Simulation summary

r2SCAN+U gives MnFe3O5 (#63) a mean force-constant self-term for Mn of 119 N/m, a mean force-constant self-term for Fe of 207 N/m and a mean force-constant self-term for O of 167 N/m. r2SCAN meta-GGA predicts that WMo2Te6 (#156) has a powder d_eff of 5.04 pm/V, a maximum SHG coefficient d for parallel pump and harmonic polarizations of 7.14 pm/V and a Miller δ of 0.002 pm/V. r2SCAN with spin–orbit coupling predicts that free holes in C6H2KN3O7 (#11) has a thermoelectric power (TEP) at 900 K with doping of 1e+18 per cubic centimetre of 760 μV K⁻¹, a thermoelectric power (TEP) at 900 K with doping of 1e+19 per cubic centimetre of 562 μV K⁻¹, a thermoelectric power (TEP) at 900 K with doping of 1e+20 per cubic centimetre of 363 μV K⁻¹ and a thermoelectric power (TEP) at 900 K with doping of 1e+21 per cubic centimetre of 166 μV K⁻¹. HSE06 hybrid DFT predicts that CdVO3 (#62) has a high-frequency dielectric constant of 4.03, a refractive index (RI) of 2.01, a birefringence Δn of 0.032, a reflectivity below the band gap of 0.112 and a clamped-ion polarisability of 8.05 Å³ per formula unit.